[PBE] Mn-Au-Ni-In compound MnAuNiIn (space group P-43m, No. 215) (remark: doubtful: it includes the strain energy of another functional's geometry): energy of formation = 0.0 eV per atom